formula	space group	functional	formation energy [eV/atom]
Sc₄NO₃	Pm3̄m	AM05	-2.92